Calculated properties

- BiCoTh (F-43m, cubic): DFT (r2SCAN) formation energy -0.44 eV per atom
- MgTi$_2$O$_{10}$P$_2$ (P-1, triclinic), gap: G0W0: the Bethe-Salpeter equation (on r2SCAN's bands, from G0W0's gap) calculated optical gap (first bright exciton, based on the G₀W₀ band gap) 3.99 eV
- LiKO (Cmce, orthorhombic): r2SCAN+rVV10 formation energy -1.60 eV per atom
- HfTe (P-6m2, hexagonal): DFT (r2SCAN) average volume per atom 23.4 Å³ per atom
- Cu$_2$IBr (I-42d, tetragonal): r2SCAN+rVV10 dn_avg/dP 10.08 10⁻³ per GPa, max. stress optical coefficient (SOC) 59.2 per TPa, maximum acousto-optic figure of merit M$_2$ for longitudinal waves 17.65 10⁻¹⁵ s³/kg, largest Brillouin scattering figure of merit n⁷p²/ρv 513.7 10⁻⁹ m² s/kg
- In$_3$Hf$_4$C$_2$Cl$_2$ (P-3m1, trigonal): r2SCAN+rVV10 net magnetization 0.00 μ_B/atom
- BiPb$_3$Au$_2$ (P-4m2, tetragonal): DFT (r2SCAN) average volume per atom 28.4 Å³ per atom
- GaEr$_3$S$_6$ (Cmc2$_1$, orthorhombic), temperature: 300: DFT (r2SCAN) LTC in the direction of easiest heat flow at room temperature from the phonon Boltzmann equation at the r2SCAN level 3.54 W/m-K, r2SCAN-BTE orientationally averaged lattice thermal conductivity at room temperature in the isotopically pure limit 3.20 W/m-K, four-phonon scattering fraction for heat-carrying modes at room temperature from the Boltzmann transport equation with r2SCAN 5 %, Λ at κ$_{cum}$/κ$_L$ = 0.5 (r2SCAN phonon BTE, 300 K) 65.3 nm
- AlBeCo (P4/nmm, tetragonal): DFT (r2SCAN) net magnetization 0.00 μ_B/atom
- Na2Mg(CO3)2 (R-3), temperature: 300: Boltzmann equation in PET-MAD (on a structure that the potential relaxed and DFT didn't) average lattice thermal conductivity at room temperature from the Boltzmann transport equation with a machine-learned potential 2.60 W/m-K, κ$_{ph}$ at room temperature along the most thermally conductive direction, from the BTE using a machine learning potential (MLP) 2.90 W/m-K, smallest eigenvalue of κ$_{lat}$ (ML potential, phonon BTE, T = 300 K) 2.10 W/m-K, κ$_L$ anisotropy (max/min) at room temperature from the phonon BTE with an ML potential 1.36, average isotopically pure lattice thermal conductivity at room temperature (BTE, machine-learning potential) 2.60 W/m-K, average phonon linewidth as a percentage of frequency at room temperature from a BTE calculation with a machine learning potential (MLP) 4.5 %
- LaPd2Pt2Cd4 (I4/mmm): DFT-PBEsol net magnetization 0.00 μ_B/atom
- SnTc$_2$Zr (Fm-3m, cubic): anisotropic Eliashberg theory in PBEsol superconducting transition temperature from anisotropic Eliashberg theory 2.1 K
- Be$_4$NaP$_3$ (P-3m1, trigonal): r2SCAN+rVV10 mass per unit volume 2.15 g/cc, decomposition energy ΔE$_d$ (compound minus competing phases) 82 meV/atom, cohesive energy per atom 3.78 eV per atom
- IrZrHf (Fmmm, orthorhombic): r2SCAN+rVV10 bandwidth of hyperbolic dispersion 0.00 eV, CIE 1976 a,b chroma 2, perceptual lightness L* 77, a* (+ red, − green) 1, b* (yellowness/blueness) -1, minimum plasma energy over polarizations 3.14 eV
- TlF (Pm-3m, cubic): DFT (r2SCAN) mass per unit volume 9.79 g/cc, cohesive energy per atom 3.25 eV per atom; vs measured: TlF (Pbcm): cohesive energy = 3.02 eV per atom (heats of formation); TlF (orthorhombic, Pbcm): density = 8.36 g/cm³
- Zr$_3$Sc$_2$S$_7$ (C2/m, monoclinic): DFT (r2SCAN) mass per unit volume 4.04 g/cc, decomposition energy ΔE$_d$ (compound minus competing phases) 31 meV/atom, cohesive energy per atom 5.79 eV per atom, total density of states (TDOS) at E$_F$ 0.38 per eV per atom
- VZnNaO$_4$ (I-4, tetragonal): DFT (r2SCAN) (remark: without LO-TO splitting) maximum zone-center phonon frequency (no LO-TO splitting) 869 cm⁻¹
- FeWGe (F-43m, cubic): DFT (r2SCAN) calculated bandgap energy 0.36 eV
- Li3NiNCl (Pmmm): DFT (r2SCAN) mass per unit volume 2.54 g/cc, cohesive energy per atom 3.49 eV per atom, total density of states (TDOS) at E$_F$ 0.205 per eV per atom
- IrCuB (Fdd2): DFT (r2SCAN) formation energy -0.21 eV per atom
- BiBr (C2/m, monoclinic): r2SCAN+rVV10 hole effective mass in the heaviest direction 1.01 m0, separation ΔE between the top valence band and the next lower band at the hole band edge 0.25 eV, smallest splitting between the lowest and next conduction bands near the conduction band minimum 0.24 eV, closest approach in energy of the top valence band to the next lower band around the VBM 0.16 eV, heaviest directional mass among electrons and holes 2.90 m0, maximum DOS mass m$_d$* of the two carrier types 0.62 m0
- MoMgSr$_2$N$_4$ (I-4, tetragonal): at 0 K, r2SCAN largest linear electro-optic coefficient at constant strain 7.94 pm/V, largest product of refractive index cubed and clamped Pockels coefficient 103.5 pm/V, n³r^S/ε in the optimum orientation (ε ∥ applied field) 4.77 pm/V
- LiAsP$_2$O$_7$ (P1, triclinic): DFT (r2SCAN) net magnetization 0.00 μ_B/atom
- SiHF (Pnma, orthorhombic): r2SCAN+rVV10 mass per unit volume 1.91 g/cc, decomposition energy ΔE$_d$ (compound minus competing phases) 172 meV/atom, cohesive energy per atom 3.93 eV per atom
- ZrK$_2$F$_6$ (P-62m, hexagonal): r2SCAN+rVV10 potassium quadrupole asymmetry parameter 0.00, nuclear quadrupole coupling constant of potassium-39 4.53 MHz
- FeTaSb (Pnma, orthorhombic): DFT (r2SCAN) average volume per atom 17.0 Å³ per atom
- AgO (P4$_2$/mmc, tetragonal): phonons alone in PBEsol, at 300 K electron mean free path λ (300 K) 2.3 nm
- MgKP (P4/nmm, tetragonal), carriers: electrons: PBEsol, with HSE06's band energies acoustic-mode share of the resistance to electron transport, to the nearest 5 percent 0.0 %, HSE06 electron DOS effective mass 0.23 m0
- Ga$_2$Ca$_2$As$_2$S (P-3m1, trigonal): DFT (r2SCAN) net magnetization 0.00 μ_B/atom
- Sr13Sn5Te18 (Cm), gap: HSE06, wavelength: 589, thickness: 500: r2SCAN+rVV10 calculated Kane energy at the minimum direct band gap 1.70 eV
- HfNa$_2$F$_6$ (P2$_1$/c, monoclinic): DFT (r2SCAN) electronic dielectric constant 2.10, min. optical phonon freq. (Γ point) 32 cm⁻¹, highest zone-centre phonon wavenumber with the longitudinal-optical (LO) correction 564 cm⁻¹
- PbGe$_2$Br$_3$Cl$_3$ (P1, triclinic): optB86b-vdW average volume per atom 29.3 Å³ per atom